compound, space group, system, method, remark, result, experiment
ZnGa2SiAs4, I-42m, -, rSCAN, -, energy of formation -0.4 eV/atom, -
V3Ni2, I4/mmm, "(110) surface, 3.5 Å film", DFT-PBEsol, -, calculated band gap 0.0 eV, -
Mn2Fe2Co3Ni9, Pmm2, "Au substituting for Ni (site 7 of 9), 11.1% Au", hybrid DFT (HSE06), doubtful: the cell isn't fully relaxed, density of states within about 0.4 eV of the Fermi level 0.249 states/eV per atom; spin polarisation near the Fermi level -25.15 %; net spin moment of the cell 26.43 μB; largest spin moment on one atom 4.057 μB, -
γ-CuI(110) slab, F-43m, 8.4 Å thick film, BLYP, -, ionization energy 4.5 eV, CuI (F-43m): ionisation energy = 6 eV (photoemission threshold)
NaGaAs, C2/m, "(001) surface, 14.2 Å film", LAK, -, electron affinity 2.2 eV, -
Nb8MoRh7, Fmmm, near configuration, PET-OMat-S (machine-learned potential), -, interaction energy of the pair (negative for attraction) -0.201 eV, -
Ti4CoBi2, C2/c, "neutral Co vacancy, 28-atom cell, from the pure elements", PET-OMat-S (machine-learned potential), -, defect formation energy 3.0 eV, -
MnFe7, I4/mmm, -, MACE-MPA-0 (machine-learned potential), -, lowest optical phonon at the zone centre (negative if imaginary) 162.5 cm⁻¹, -
Ta5Nb2Ni6(10-11) slab, R-3m, 12.5 Å thick film, DFT-PBEsol, -, density of states within about 0.2 eV of the Fermi level 1.088 states/eV per atom, -
Cr2B, I4/mcm, "(100) surface, 7.6 Å film", PET-OMat-S (machine-learned potential), -, surface energy 4.1 J/m2, -
Y2GeCl2, -, "sulfur incorporated on the chlorine sublattice in a sheet, 1/14 substitution", DFT (r2SCAN), doubtful, work function 4.4 eV, -
MAX-phase Ta2GaC, -, "silver incorporated on the tantalum sublattice, 1/16 substitution", DFT (r2SCAN), -, substitution energy 3.2 eV, -